DFT results

Compound  Symmetry  System  Theory  Result  measured
Ca$_2$PbY$_2$O$_4$(BO$_3$)$_2$  P2$_1$/c  -  r2SCAN meta-GGA  mass per unit volume 5.17 g cm⁻³; E$_{compound}$ − E$_{competing}$ phases 13 meV per atom; crystal binding energy relative to isolated atoms 6.25 eV atom⁻¹  -
β-HgS  -  -  r²SCAN+rVV10  mass per unit volume 7.54 g cm⁻³; crystal binding energy relative to isolated atoms 2.09 eV atom⁻¹; density of states at the Fermi energy 0.004 per eV per atom  density = 7.712 g/cm³ (sphalerite, 298 K, X-ray density), cohesive energy = 95 kcal/mol, or 2.06 eV per atom (four-coordinate structure)
hafnium tantalum oxide (HfTa$_7$O$_{20}$)  P1  -  r2SCAN meta-GGA  mass per unit volume 8.59 g cm⁻³; E$_{compound}$ − E$_{competing}$ phases 59 meV per atom; crystal binding energy relative to isolated atoms 7.30 eV atom⁻¹  -
zirconium nitride (Zr$_8$N$_9$)  P$\bar{3}$m1  -  r2SCAN meta-GGA  mass per unit volume 6.76 g cm⁻³; crystal binding energy relative to isolated atoms 6.99 eV atom⁻¹; density of states at the Fermi energy 0.226 per eV per atom  -
HfVSi2  Pbam  -  r2SCAN meta-GGA  mass per unit volume 7.79 g cm⁻³; E$_{compound}$ − E$_{competing}$ phases 84 meV per atom; crystal binding energy relative to isolated atoms 5.76 eV atom⁻¹; density of states at the Fermi energy 0.34 per eV per atom  -
palladium antimonide (PdSb$_2$)  Pa$\bar{3}$  -  r2SCAN meta-GGA  mass per unit volume 8.37 g cm⁻³; E$_{compound}$ − E$_{competing}$ phases -41 meV per atom; crystal binding energy relative to isolated atoms 3.41 eV atom⁻¹; density of states at the Fermi energy 0.29 per eV per atom  density = 8.625 g/cm³ (pyrite, 298 K)
scandium zirconium nitride (Sc$_2$Zr$_7$N$_{10}$)  Cmcm  -  r2SCAN meta-GGA  mass per unit volume 6.33 g cm⁻³; E$_{compound}$ − E$_{competing}$ phases 5 meV per atom; crystal binding energy relative to isolated atoms 7.00 eV atom⁻¹; density of states at the Fermi energy 0.16 per eV per atom  -
BaSrLa$_6$Sc$_4$Mg$_4$Ge$_8$H$_6$  P4mm  -  r2SCAN meta-GGA  mass per unit volume 5.04 g cm⁻³; E$_{compound}$ − E$_{competing}$ phases 39 meV per atom; crystal binding energy relative to isolated atoms 3.95 eV atom⁻¹; density of states at the Fermi energy 0.16 per eV per atom  -
cadmium aluminum tin arsenide (CdAl$_2$SnAs$_4$)  I$\bar{4}$  -  r²SCAN+rVV10  mass per unit volume 4.84 g cm⁻³; E$_{compound}$ − E$_{competing}$ phases 13 meV per atom; crystal binding energy relative to isolated atoms 3.45 eV atom⁻¹  -
tungsten nitride (W$_2$N$_3$)  P6$_3$/mmc  non-spin-polarized  r2SCAN meta-GGA  mass per unit volume 11.80 g cm⁻³; crystal binding energy relative to isolated atoms 6.24 eV atom⁻¹; density of states at the Fermi energy 0.371 per eV per atom  -
Zr$_2$MnAl$_3$ intermetallic  P6$_3$/mmc  -  r2SCAN meta-GGA  mass per unit volume 5.03 g cm⁻³; crystal binding energy relative to isolated atoms 4.77 eV atom⁻¹; density of states at the Fermi energy 0.466 per eV per atom  -
Ti$_6$Co$_8$Be$_{15}$ intermetallic  Fm$\bar{3}$m  -  r2SCAN meta-GGA  mass per unit volume 4.94 g cm⁻³; E$_{compound}$ − E$_{competing}$ phases 21 meV per atom; crystal binding energy relative to isolated atoms 4.52 eV atom⁻¹; density of states at the Fermi energy 0.64 per eV per atom  -
Si2BAs  I-42d  -  r2SCAN meta-GGA  mass per unit volume 3.63 g cm⁻³; E$_{compound}$ − E$_{competing}$ phases 20 meV per atom; crystal binding energy relative to isolated atoms 4.69 eV atom⁻¹  -
cesium tungsten sulfide (CsWS$_3$)  C2/m  -  r²SCAN+rVV10  mass per unit volume 4.76 g cm⁻³; E$_{compound}$ − E$_{competing}$ phases 121 meV per atom; crystal binding energy relative to isolated atoms 4.69 eV atom⁻¹  -
hafnium titanium nitride (HfTi$_3$N)  Pmn2$_1$  -  r2SCAN meta-GGA  mass per unit volume 7.18 g cm⁻³; E$_{compound}$ − E$_{competing}$ phases 53 meV per atom; crystal binding energy relative to isolated atoms 5.88 eV atom⁻¹; density of states at the Fermi energy 0.59 per eV per atom  -
Cr11V4O24  R3  -  HSE06 hybrid DFT  mass per unit volume 5.01 g cm⁻³; E$_{compound}$ − E$_{competing}$ phases 37 meV per atom  -
W2TeSe3  P63/mmc  -  r²SCAN+rVV10  mass per unit volume 9.18 g cm⁻³; E$_{compound}$ − E$_{competing}$ phases 19 meV per atom; crystal binding energy relative to isolated atoms 5.01 eV atom⁻¹  -
lithium protactinium oxide (Li$_3$PaO$_4$)  Pm$\bar{3}$n  -  r2SCAN meta-GGA  mass per unit volume 6.61 g cm⁻³; E$_{compound}$ − E$_{competing}$ phases 233 meV per atom; crystal binding energy relative to isolated atoms 5.47 eV atom⁻¹  -
MoSeI  F$\bar{4}$3m  -  r²SCAN+rVV10  mass per unit volume 6.86 g cm⁻³; E$_{compound}$ − E$_{competing}$ phases -5 meV per atom; crystal binding energy relative to isolated atoms 3.99 eV atom⁻¹  -
CaScPd$_6$ intermetallic  P4/mmm  -  r2SCAN meta-GGA  mass per unit volume 9.15 g cm⁻³; E$_{compound}$ − E$_{competing}$ phases 25 meV per atom; crystal binding energy relative to isolated atoms 4.53 eV atom⁻¹; density of states at the Fermi energy 0.73 per eV per atom  -
Cs2K  I4/mcm  -  r2SCAN meta-GGA  mass per unit volume 1.51 g cm⁻³; E$_{compound}$ − E$_{competing}$ phases 16 meV per atom; crystal binding energy relative to isolated atoms 0.73 eV atom⁻¹  -
Na2Cd15Si8O32  P-1  -  r2SCAN meta-GGA  mass per unit volume 5.46 g cm⁻³; E$_{compound}$ − E$_{competing}$ phases 28 meV per atom; crystal binding energy relative to isolated atoms 4.64 eV atom⁻¹  -
In4S3  Pnnm  -  r²SCAN+rVV10  mass per unit volume 5.20 g cm⁻³; E$_{compound}$ − E$_{competing}$ phases 21 meV per atom; crystal binding energy relative to isolated atoms 3.40 eV atom⁻¹  -
CsTi2OTe2  P4/mmm  -  r²SCAN+rVV10  mass per unit volume 5.48 g cm⁻³; crystal binding energy relative to isolated atoms 4.80 eV atom⁻¹; density of states at the Fermi energy 0.09 per eV per atom  -